Within r2SCAN, Ce1 Mg1 N3 Tc1 (P2₁/m) is found to have a mean Bader basin volume (Ce) of 15.6 Å³, a mean Bader basin volume (Mg) of 5.0 Å³, a mean Bader basin volume (Tc) of 12.8 Å³ and a mean Bader basin volume (N) of 13.1 Å³.
As1 Fe3 N1 (I4/mcm) was studied in r2SCAN, where its mean Bader basin volume (Fe) equals 10.3 Å³, its mean Bader basin volume (As) equals 18.7 Å³ and its mean Bader basin volume (N) equals 9.9 Å³.
Within r2SCAN, Ca1 Ga2 Pd4 (P4₂/mnm) is found to have a mean Bader basin volume (Ca) of 13.6 Å³, a mean Bader basin volume (Pd) of 19.2 Å³ and a mean Bader basin volume (Ga) of 14.8 Å³.
Within r2SCAN, Ag5 Ba1 In1 (I4̄m2) is found to have a mean Bader basin volume (Ba) of 24.8 Å³, a mean Bader basin volume (Ag) of 21.5 Å³ and a mean Bader basin volume (In) of 21.2 Å³.
Ru2 Si1 Zr1 (Cmcm) was studied in r2SCAN, where its mean Bader basin volume (Ru) equals 18.1 Å³, its mean Bader basin volume (Zr) equals 12.6 Å³ and its mean Bader basin volume (Si) equals 11.7 Å³.
Al3 Fe4 Ti2 (P3̄m1) was studied in r2SCAN, where its mean Bader basin volume (Ti) equals 9.5 Å³, its mean Bader basin volume (Fe) equals 17.4 Å³ and its mean Bader basin volume (Al) equals 8.1 Å³.
LaCuMgS3 (P21/m) was studied in r2SCAN, where its mean Bader basin volume (La) equals 20.7 Å³, its mean Bader basin volume (Cu) equals 12.0 Å³, its mean Bader basin volume (Mg) equals 5.8 Å³ and its mean Bader basin volume (S) equals 27.7 Å³.
Within r2SCAN, Sc1 Zr2 (P6/mmm) is found to have a mean Bader basin volume (Sc) of 13.1 Å³ and a mean Bader basin volume (Zr) of 28.0 Å³.
Within r2SCAN, Ca3 La2 Y2 (Cmmm) is found to have a mean Bader basin volume (Ca) of 27.2 Å³, a mean Bader basin volume (La) of 42.9 Å³ and a mean Bader basin volume (Y) of 52.0 Å³.
Within r2SCAN, Nb2 Ta1 W1 (P4/mmm) is found to have a mean Bader basin volume (Ta) of 17.6 Å³, a mean Bader basin volume (Nb) of 15.7 Å³ and a mean Bader basin volume (W) of 20.6 Å³.
As1 N1 V3 (Cmcm) was studied in r2SCAN, where its mean Bader basin volume (V) equals 10.1 Å³, its mean Bader basin volume (As) equals 20.4 Å³ and its mean Bader basin volume (N) equals 9.8 Å³.
Ir1 Ru1 Sc1 Si2 (I4̄m2) was studied in r2SCAN, where its mean Bader basin volume (Sc) equals 11.3 Å³, its mean Bader basin volume (Ru) equals 19.3 Å³, its mean Bader basin volume (Ir) equals 23.1 Å³ and its mean Bader basin volume (Si) equals 12.2 Å³.
LaNp2O6 (P-1) was studied in r2SCAN+U, where its mean Bader basin volume (La) equals 17.6 Å³, its mean Bader basin volume (Np) equals 15.2 Å³ and its mean Bader basin volume (O) equals 12.7 Å³.
Within r2SCAN, Co1 La1 Sb2 (I4/mmm) is found to have a mean Bader basin volume (La) of 22.6 Å³, a mean Bader basin volume (Co) of 14.8 Å³ and a mean Bader basin volume (Sb) of 30.8 Å³.
Within r2SCAN, Co2FeSi (P4/mmm) is found to have a mean Bader basin volume (Co) of 11.2 Å³, a mean Bader basin volume (Fe) of 9.9 Å³ and a mean Bader basin volume (Si) of 11.7 Å³.
Within r2SCAN, In2 Pd8 Y1 (C2/m) is found to have a mean Bader basin volume (Y) of 13.2 Å³, a mean Bader basin volume (Pd) of 17.5 Å³ and a mean Bader basin volume (In) of 15.3 Å³.
Bi1 O10 V5 (P1) was studied in r2SCAN+U, where its mean Bader basin volume (Bi) equals 24.5 Å³, its mean Bader basin volume (V) equals 7.3 Å³ and its mean Bader basin volume (O) equals 12.2 Å³.
Pt3InSb2 (Cmcm) was studied in r2SCAN, where its mean Bader basin volume (Pt) equals 21.6 Å³, its mean Bader basin volume (In) equals 17.7 Å³ and its mean Bader basin volume (Sb) equals 20.3 Å³.
Ge1 Mo1 Sc1 (Pnma) was studied in r2SCAN, where its mean Bader basin volume (Sc) equals 11.2 Å³, its mean Bader basin volume (Mo) equals 19.4 Å³ and its mean Bader basin volume (Ge) equals 21.8 Å³.
Au3 In2 Sn1 (Immm) was studied in r2SCAN, where its mean Bader basin volume (Au) equals 26.3 Å³, its mean Bader basin volume (In) equals 19.2 Å³ and its mean Bader basin volume (Sn) equals 20.5 Å³.
Mg1 Pd4 Pt2 (C2/m) was studied in r2SCAN, where its mean Bader basin volume (Mg) equals 5.2 Å³, its mean Bader basin volume (Pd) equals 16.4 Å³ and its mean Bader basin volume (Pt) equals 17.4 Å³.
Ga1 Ge5 La1 Mn6 (Amm2) was studied in r2SCAN, where its mean Bader basin volume (La) equals 20.1 Å³, its mean Bader basin volume (Mn) equals 13.0 Å³, its mean Bader basin volume (Ga) equals 17.1 Å³ and its mean Bader basin volume (Ge) equals 20.1 Å³.
Within r2SCAN, Ag10 Ca1 Sr1 (Pmmm) is found to have a mean Bader basin volume (Sr) of 20.2 Å³, a mean Bader basin volume (Ca) of 15.7 Å³ and a mean Bader basin volume (Ag) of 21.8 Å³.
La2 Ni1 Sb2 (P6₃/mmc) was studied in r2SCAN+rVV10, where its mean Bader basin volume (La) equals 23.4 Å³, its mean Bader basin volume (Ni) equals 18.3 Å³ and its mean Bader basin volume (Sb) equals 37.0 Å³.